H-terminated 4H-SiC(000-1) with bilayer steps, reaction CH3(g) + H* → CH4(g) (abstraction by a radical) at a surface Si atom at a step's edge, lateral cell area of 2.62 nm² by r²SCAN+rVV10 (remark: not checked against measurements) → pre-reaction adsorption energy, negative when bound -0.12 eV, net reaction energy including product desorption, from separated reactants to separated products -0.78 eV, E(adsorbed products) − E(separated reactants), before desorption -0.93 eV, desorption energy of the volatile product 0.14 eV